Calculated properties

* beta-Ga₂O₃, pair made of a native O interstitial and a native O interstitial, charge 0, at a 3-fold site of O, C1 but nearly Cs symmetry, atom: the other of the defect's two O, with 1 O and 1 Ga as neighbours: r2SCAN ∠O–O–Ga 81 deg